Computed values

OH-terminated α-cristobalite SiO2(101) with 4.9 single Si-OH groups per nm², band of the symmetric C-H stretch of CH3 bonded to C (6 modes per cell) at the reacting site after the step O-H* + Mo(NtBu)2(NMe2)2 → O-Mo(NtBu)2(NMe2)* + HNMe2, lateral cell size 1.6 nm² | DFT-PBEsol (remark: the product may have lower forms) | mean bond length ⟨r⟩ of the stretching bonds 1.103 Å
otherwise H-passivated (110) surface of Si, band of the antisymmetric Si-Cl stretch of Cl bonded to Si (one mode per cell) at the reacting site after the step SiHCl3(g) → SiHCl2* + Cl* (at two bonded surface atoms (bare Si and bare Si)), lateral cell size 1.3 nm² | r²SCAN+rVV10 (remark: the product may have lower forms) | mean bond length ⟨r⟩ of the stretching bonds 2.053 Å | interatomic force constant along the bond axis, from the Cartesian Hessian 14.5 eV/Å²